[r2SCAN] Rb₂LiCuCl₆ [Fm3̄m]: first-neighbor distance r(Cu–Cl) = 2.36 angstrom, first-neighbor distance r(Li–Cl) = 2.57 angstrom, first-neighbor distance r(Rb–Cl) = 3.49 angstrom
[r2SCAN] Hf₃InC [Cmcm]: ε″ (interband, 0.5 eV) = 31, ε″ (interband, 0.75 eV) = 18, ε″ (interband, 1 eV) = 12, ε″ (interband, 1.25 eV) = 10, ε″ (interband, 1.5 eV) = 13, ε″ (interband, 2 eV) = 17
[r2SCAN] Sc₇Au₂Te₂ [Imm2]: spectral position of the reflectivity minimum = 470 nm, dip reflectance = 34 %
[r²SCAN+rVV10] BaPbHgCl₆ [P3̄1c]: principal EFG component V_zz at the Cl site = -7.41 ×10²¹ V/m², chlorine electric field gradient (EFG) asymmetry parameter = 0.81, Cl NQCC (absolute value) = 14.6 MHz, highest zero-field quadrupole resonance frequency of the Cl nuclei = 8.07 MHz
[r2SCAN] Sc₆Cu₂O [P2₁/c]: elastic stiffness constant C44 = 61.8 GPa, elastic stiffness constant C55 = 47.5 GPa, elastic stiffness constant C66 = 39.2 GPa, elastic stiffness constant C15 = 1.5 GPa, elastic stiffness constant C25 = 1.0 GPa, elastic stiffness constant C35 = -2.1 GPa
[r2SCAN] VCrIrSi [F4̄3m]: per-atom electron population of the occupied V(3d) states = 3.8, occupied V 3d band centre relative to E_F = -2.87 eV, per-atom electron population of the occupied Cr(3d) states = 5.5, occupied Cr 3d band centre relative to E_F = -1.63 eV, per-atom electron population of the occupied Ir(5d) states = 8.0, occupied Ir 5d band centre relative to E_F = -4.51 eV
[r2SCAN] TcOs [P6̄m2]: total DOS at the Fermi energy calculated with SOC = 0.70 per eV per atom
[r2SCAN] Sc₂Ag₂C [R3̄m]: plasma energy = 3.06 eV, root mean square (RMS) electron velocity on the Fermi surface = 3.86 ×10⁵ m/s, ρ_0λ product = 21.8 ×10⁻¹⁶ Ω m², smallest principal plasma frequency = 2.03 eV, highest plasma frequency ω_p in any direction = 3.46 eV, resistivity scaling figure of merit ρλ for the best axis = 17.2 ×10⁻¹⁶ Ω m²
[r2SCAN] VFe₅Si₂ [R3̄m]: principal EFG component V_zz at the V site = -0.01 ×10²¹ V/m², principal EFG component V_zz at the Si site = 0.02 ×10²¹ V/m²
[r2SCAN] Sc₄IrGa₃ [P4/mmm]: mean atoms-in-molecules (AIM) charge on Sc = 1.46 e, mean atoms-in-molecules (AIM) charge on Ir = -1.95 e, mean atoms-in-molecules (AIM) charge on Ga = -1.30 e
[r2SCAN] Rb₂EuF₄ [I4/mmm]: formation energy per atom = -3.3 eV/atom
[HSE06] Mg₂Co₅P₃ [Cmc2₁]: calculated band gap = 0.0 eV
[r²SCAN+rVV10] PdSBrCl [P1̄]: electron effective mass = 1.20 m0
[r²SCAN+U] PrMoO₄ [C2/c] (remark: 4f levels left out): energy above the convex hull = 0.0 meV/atom, density = 6.18 g cm⁻³, total moment (4f moments not included) = 0.00 μB per formula unit
[r²SCAN+U+rVV10] KVBr₄ [P1̄]: electron effective mass along a direction 31° from [11̄1] = 7.3 m0, m_e* along [011] = 13 m0, electron effective mass along a direction 20° from [110] = 20 m0
[r²SCAN+rVV10] UIBr2 [Cmcm]: centroid of the occupied Br 4p PDOS (E_VBM = 0) = -4.29 eV